Calculated properties

Within DFT (PBEsol), BaSi2 (R-3m, No. 166) is found to have a density of 4.045 g/cm³, a mean distance to the nearest neighbour of 2.759 Å, a lattice constant a of 3.944 Å, a lattice constant c of 17.68 Å and a mean distance from the Ba site to its 8 nearest neighbours of 3.385 Å. Experiment gives BaSi2 (orthorhombic BaSi2 type, Pnma) a density of 3.68 g/cm³.

Al3PN2 (I-4m2, No. 119) was studied in DFT (PBEsol), where its density equals 2.941 g/cm³, its mean distance to the nearest neighbour equals 2.000 Å, its lattice constant a equals 3.384 Å, its lattice constant c equals 13.80 Å and its mean distance from the N site to its 4 nearest neighbours equals 1.949 Å.

β1-Cu3Al (Fm-3m) (+1.6% biaxial strain in the (001) plane) was studied in DFT (PBEsol), where its density equals 7.527 g/cm³, its mean distance to the nearest neighbour equals 2.499 Å, its shortest distance from Cu to its first shell of neighbours equals 2.499 Å, its longest distance from Cu to its first shell of neighbours equals 2.499 Å and its strain normal to the (001) plane equals -3.042 %.

Within DFT (PBEsol), CoPtCuAl3 (P4mm, No. 99) is found to have a density of 8.595 g/cm³, a mean distance to the nearest neighbour of 2.528 Å, a lattice constant a of 2.933 Å, a lattice constant c of 8.946 Å and a mean distance from the Cu site to its 8 nearest neighbours of 2.562 Å.

ordered Sc0.5In0.25Ga0.25N (Cmmm, No. 65) was studied in r2SCAN meta-GGA, where its density equals 6.053 g/cm³, its mean distance to the nearest neighbour equals 2.201 Å, its lattice constant a equals 6.336 Å, its lattice constant b equals 9.087 Å, its lattice constant c equals 3.150 Å and its mean distance from the Ga site to its 6 nearest neighbours equals 2.181 Å.

MgCl2 (P42/mnm) was studied in DFT (PBEsol), where its density equals 2.440 g/cm³, its mean distance to the nearest neighbour equals 2.479 Å, its lattice constant a equals 5.914 Å, its lattice constant c equals 3.704 Å and its mean distance from the Cl site to its 3 nearest neighbours equals 2.497 Å. In experiments on MgCl2 (hexagonal, R-3m), the density is 2.333 g/cm³ (calculated from X-ray cell).

ordered Al0.25Ga0.75Sb (P-43m, No. 215) was studied in DFT (PBEsol), where its density equals 5.225 g/cm³, its mean distance to the nearest neighbour equals 2.651 Å, its lattice constant a equals 6.126 Å, its mean distance from Ga to its 4 nearest neighbours equals 2.649 Å and its mean distance from Al to its 4 nearest neighbours equals 2.662 Å.

K4BeSb2 (R-3m, No. 166) was studied in DFT (PBEsol), where its density equals 2.456 g/cm³, its mean distance to the nearest neighbour equals 2.998 Å, its lattice constant a equals 5.880 Å, its lattice constant c equals 27.70 Å and its mean distance from the Sb site to its first shell of neighbours equals 2.274 Å.

Within r2SCAN meta-GGA, CdMg2N2 (P-3m1) is found to have a density of 4.973 g/cm³, a mean distance to the nearest neighbour of 2.180 Å, a lattice constant a of 3.515 Å, a lattice constant c of 5.901 Å and a mean distance from the Cd site to its 6 nearest neighbours of 2.583 Å.

Within r2SCAN meta-GGA, ZrTaCu2 (P-6m2, No. 187) is found to have a density of 10.26 g/cm³, a mean distance to the nearest neighbour of 2.780 Å, a lattice constant a of 2.824 Å, a lattice constant c of 9.359 Å and a mean distance from the Zr site to its 12 nearest neighbours of 2.882 Å.

Within DFT (PBEsol), GaSb (-1.2% biaxial strain in the (001) plane) is found to have a density of 5.651 g/cm³, a mean distance to the nearest neighbour of 2.634 Å, a shortest distance from Sb to its first shell of neighbours of 2.634 Å, a longest distance from Sb to its first shell of neighbours of 2.634 Å and a strain normal to the (001) plane of 1.018 %. Measurements on unstrained GaSb (zincblende, F-43m) find a density of 5.613 g/cm³.

Within DFT (PBEsol), Sc3PbSe4 (Pm-3m, No. 221) is found to have a density of 6.202 g/cm³, a mean distance to the nearest neighbour of 2.803 Å, a lattice constant a of 5.606 Å, a mean distance from Sc to its 6 nearest neighbours of 2.803 Å and a mean distance from Pb to its 6 nearest neighbours of 2.803 Å.